## orthorhombic BaMgN12 [F222]
DFT-r2SCAN results
mean distance from Mg to its 8 nearest neighbours: 2.418 Å